Simulation summary

At the r2SCAN meta-GGA level, trigonal SbPbAsO6(11-20) surface [P312] (5.2 Å thick layer) shows an ionization energy of 6.91 eV. According to PBE+D3, an atomically thin sheet of 2H β-gallium(II) selenide (3-layer) has an ionization energy of 5.30 eV. In experiments on GaSe (phase not stated), the ionisation energy is 5.4 eV. At the HSE06@PBE level, trigonal Zn2SSe(11-20) surface [P3m1] (7.7 Å thick layer) shows an ionization energy of 6.64 eV. According to HSE06@PBE, rhombohedral HfSiC2(11-20) surface [R3m] (9.8 Å thick layer) has an ionization energy of 4.14 eV. According to DFT (PBE), w-boron nitride(10-10) surface [P6_3mc] (6.6 Å thick layer) has an ionization energy of 5.74 eV. According to RPBE+D3, the (010) surface of SnSiO4 [P21/c] (9.1 Å film) has an ionization energy of 7.44 eV. At the vdW-DF level, the (11-20) surface of NaInSe2 [R-3m] (7.9 Å film) shows an ionization energy of 5.47 eV. According to HSEsol, rhombohedral PbCdSeTe(11-20) surface [R3m] (4.3 Å thick layer) has an ionization energy of 5.55 eV. At the DFT (PBE) level, orthorhombic Pb2SSe(100) surface [Pmmn] (8.6 Å thick layer) shows an ionization energy of 4.69 eV. At the DFT-LDA level, an atomically thin sheet of 2H-lead diiodide (3-layer) shows an ionization energy of 6.47 eV. At the r2SCAN+rVV10 level, an atomically thin sheet of monoclinic Mo2S2SeTe [Pm] (2-layer) (remark: doubtful) shows an ionization energy of 4.48 eV. According to DFT (PBEsol), an atomically thin sheet of Hf4Zr2Se11S has an ionization energy of 5.54 eV. At the rSCAN level, rhombohedral In2Ga3P5(11-20) surface [R3m] (4.0 Å thick layer) shows an ionization energy of 5.79 eV. At the DFT (PBEsol) level, an atomically thin sheet of SnPtS4 shows an ionization energy of 6.02 eV. At the DFT (PBEsol) level, monoclinic SnGeSi(010) surface [Cm] (4.2 Å thick hydrogen-passivated film) shows an ionization energy of 4.93 eV. According to PBE0@PBE, the (0001) surface of SiGe [R-3m] (6.5 Å film, hydrogen-capped) has an ionization energy of 5.49 eV. According to WC, rhombohedral CsK3Cl4(11-20) surface [R-3m] (6.9 Å thick layer) has an ionization energy of 5.21 eV. At the HSE06@PBE level, an atomically thin sheet of trigonal Mg4H2O5 [P-3m1] (2-layer) shows an ionization energy of 4.98 eV. At the DFT (PBEsol) level, the (11-20) surface of In3PAs2 [P3m1] (6.4 Å film) shows an ionization energy of 5.02 eV. At the PBE0@PBE level, CsCl-type rubidium bromide(110) surface (11.5 Å thick layer) shows an ionization energy of 6.51 eV. According to RPBE, the (11-20) surface of InAl2P2As [P3m1] (4.0 Å film) has an ionization energy of 5.61 eV. According to r2SCAN meta-GGA, an atomically thin sheet of rhombohedral ReAg2Cl6 [R-3] (2-layer) has an ionization energy of 6.71 eV. At the HSE06@PBE level, a sheet of Bi2SSeTe [R3m] (2 layers) (remark: doubtful) shows an ionization energy of 5.72 eV. At the DFT (PBEsol) level, rhombohedral CdHgSeTe(11-20) surface [R3m] (4.5 Å thick layer) shows an ionization energy of 5.34 eV. At the r2SCAN+D4 level, a sheet of InGaSe2 [R3m] (1 layer) (remark: doubtful) shows an ionization energy of 6.12 eV. At the DFT (PBE) level, orthorhombic HfSiTe4(110) surface [Cmc2_1] (3.8 Å thick layer) shows an ionization energy of 5.08 eV. According to PBE+D3(BJ), zinc-blende cadmium(II) selenide(110) surface [F-43m] (6.5 Å thick layer) has an ionization energy of 5.58 eV. When CdSe (phase not stated) is measured, the ionisation energy is 6.62 eV (single crystal, (110) face, 1x1 surface). At the HSE06@PBE level, the (100) surface of stishovite (SiO2) [P42/mnm] (4.2 Å film) shows an ionization energy of 10.25 eV. When SiO2 (amorphous) is measured, the ionisation energy is 9.4 eV. At the optB88-vdW level, a neutral tellurium vacancy defect (Vac_Te) (next to 3 Sb) in a sheet of SbInSeTe2 (supercell size: 35 atoms) (remark: doubtful) shows an ionization energy of 4.66 eV. According to DFT-LDA, an atomically thin sheet of monoclinic tungsten sulfide selenide (WSeS) [C2/m] (1-layer-thick film) has an ionization energy of 5.59 eV. According to HSE06 hybrid DFT, a (010)-oriented film of YScInN3 (film thickness ~7 Å, plane indexed on the ordered lattice, Al replacing the outermost Y atoms) has an ionization energy of 5.27 eV. According to DFT (PBE), a (11-20)-oriented film of GaAlAs2 (~10 Å thick ({110} of the parent cubic lattice), outermost As replaced by Sb) has an ionization energy of 4.60 eV.